First-principles data

crystal; space group; system; theory; remark; result
Ga4AlP2As3; R3m; -; SevenNet-l3i5 (machine-learned potential); -; K0 66 GPa
MgHgS2; I-42d; -; r²SCAN; -; hole conductivity effective mass (directional harmonic mean) 0.571 m_e
Be2Hg4TeSe5; Cm; -; DFT-LDA; doubtful: the gap is so narrow that the bands may be crossed or inverted; computed bandgap 0.07 eV
La3CoAl3Si2; P-62m; -; PET-OMat-S (machine-learned potential); without LO-TO splitting; maximum zone-center phonon frequency (no LO-TO splitting) 294 cm^-1
Mg4ZnS3Se2; R3m; +1% biaxial strain in the (0001) plane, other dimensions held; PET-OMat-S (machine-learned potential); -; "strain energy Es 1.796 meV per atom; mean in-plane stress (negative in compression) 1.179 GPa"
Li2SiSe3; Imm2; -; GGA-PBEsol; -; formation energy from the elements -0.83 eV per atom
Li2CaLa3Co3Cu3; C2; -; HSE; doubtful: the cell and its end members may not have kept one structure; excess enthalpy over a mechanical mixture of Amm2 CaLaCoCu and Amm2 LiLaCoCu -3.430 meV per atom
ZnZrO3; R-3; -; DSH; -; computed bandgap 6.71 eV